Within r2SCAN+rVV10, Cu2PdCl4 in P21/c is found to have a net spin moment of 0.00 μB/atom.
CsNa4AuSn4 in I-4, No. 82 was studied in r²SCAN, where its net spin moment equals 0.00 μB/atom.
Within r²SCAN, Mg2VO4 in Imma, No. 74 is found to have a net spin moment of 0.00 μB/atom.
Within r2SCAN+rVV10, CoTa4Te4 in P4/m, No. 83 is found to have a net spin moment of 0.00 μB/atom.